{"compound": "free pair of neutral silicon and molybdenum atoms", "system": "lowest electronic state found, classical scattering, repulsive part of the potential, vs. center-of-mass energy", "method": "scalar-relativistic Hartree-Fock", "remark": "not checked against measurements", "momentum-transfer cross section (at 100 eV) [Å²]": 3.85, "momentum-transfer cross section (at 300 eV) [Å²]": 2.29, "momentum-transfer cross section (at 1000 eV) [Å²]": 1.10, "momentum-transfer cross section (at 3000 eV) [Å²]": 0.527}
{"compound": "interstitial oxygen in amorphous indium gallium zinc oxide (In:Ga:Zn = 1:3:2)", "system": "peroxide site, bond lengths at q = 0: O(1)–Ga 1.87 Å, O(1)–Zn 2.03 Å, O(2)–Zn 2.13 Å, O(2)–In 2.20 Å", "method": "HSE06", "remark": "a learned potential made the glass; not checked against measurements, and a related check on crystals missed; the RPA puts such levels lower in energy; one site in one model; includes a lasting rearrangement of the glass", "transition level below conduction band (0/-2) [eV]": 1.05}